Within DD-RSH-CAM, Pt incorporated on the Pb sublattice in rock-salt PbS is found to have a distance from the Pt atom to its nearest neighbour, S (charge 0) of 2.39 Å, a displacement of the Pt atom from the lattice site (charge 0) of 0.00 Å, a distance from the Pt atom to its nearest neighbour, S (charge -2) of 2.29 Å and a displacement of the Pt atom from the lattice site (charge -2) of 1.72 Å.
A Pt interstitial defect in zinc-blende ZnS was studied in r2SCAN, where its distance from the Pt atom to its nearest neighbour, S (charge +1) equals 2.24 Å.